transition-state theory on HSE06-D3(BJ)//r2SCAN+rVV10 run on Si(001)-(2×1)-H surface, reaction Ge2H6(g) + H* → GeH3* + GeH4(g) (exchange with a surface group; the molecule's Ge atom gives one of its own H atoms to the leaving group, and takes the surface's) at a surface Si atom, 2.36 nm² slab cell (remark: not checked against measurements; a lower path may exist) finished: lg(k/s⁻¹), adsorbed state → TS, at 800 °C = 4.8, lg(k/s⁻¹), adsorbed state → TS, at 1000 °C = 6.1
HSE06 run on C_i in an Ru(0001)/a-HfO2/Ru(0001) stack, interface #1, 1.0 Å from the electrode's outermost atomic layer, 10.5×10¹³/cm² (remark: one site in one model; run without spin) finished: defect-to-electrode electron transfer (Bader charge analysis) = -0.67, Bader charge of the C atom = -0.79 e